{"formula": "Ba1 Mg1 Si1", "sg": "#62", "case": "(010) surface plane, 7.1 Å film", "xc": "LDA", "calculated band gap [eV]": 0.00}
{"formula": "O4 Pb3", "sg": "#55", "case": "B dopant on an O site (4-fold site), 1 in 16", "xc": "DD-RSH-CAM", "calculated HOMO-LUMO gap [eV]": 0.000}
{"formula": "Cr4 Fe1 Nb5", "sg": "#123", "case": "(101) surface plane, 12.0 Å film", "xc": "SevenNet-l3i5 (machine-learned potential)", "surface energy γ [J/m2]": 2.28}
{"formula": "Al2 Ru1", "sg": "#139", "case": "Mg dopant on a Ru site, 1 in 9", "xc": "HSE06", "substitutional energy [eV]": 3.68}
{"formula": "Ba1 Mg2 Si2", "sg": "#139", "xc": "vdW-DF-cx", "DOS within ~0.2 eV of EF [states/eV per atom]": 0.287}
{"formula": "ZrTa2N4", "sg": "Cmcm", "case": "neutral N vacancy (next to 2 Ta and 2 Zr), 42-atom cell, from the pure elements", "xc": "HSE06", "remark": "doubtful: it includes the strain energy of another functional's geometry", "formation energy E_f [eV]": 2.77}
{"formula": "Ag2 Cu1 Mg1", "sg": "#139", "case": "(100) surface plane, 4.0 Å film", "xc": "HSE06", "remark": "doubtful: it includes the strain energy of another functional's geometry", "surface energy γ [J/m2]": 0.95}
{"formula": "Ni3 Pt1", "sg": "#139", "case": "(100) surface plane, 7.2 Å film", "xc": "optB88-vdW", "net magnetization [μB per atom]": 0.60}
{"formula": "Al1 Co3 Sc2", "sg": "#166", "xc": "PBEsol", "formation enthalpy [eV/atom]": -0.41}
{"formula": "Ca1 Cd2 Cs2 S4", "sg": "#12", "case": "(010) surface plane, 6.3 Å film", "xc": "LDA", "remark": "doubtful: it includes the strain energy of another functional's geometry", "surface energy γ [J/m2]": 0.65}
{"formula": "Al1 Ga3 Mn4 Nb4 Ni4", "sg": "#215", "xc": "r²SCAN", "ρ_calc [g/cm³]": 8.389, "mean nearest-neighbor separation [angstrom]": 2.572, "a [angstrom]": 5.947, "average nearest-neighbor distance around Al (CN = 8) [angstrom]": 2.569, "average nearest-neighbor distance around Ga (CN = 8) [angstrom]": 2.577}
{"formula": "Al5 Ni4 Ta1", "sg": "#123", "xc": "SCAN+rVV10", "remark": "doubtful: it includes the strain energy of another functional's geometry", "formation enthalpy [eV/atom]": -0.69}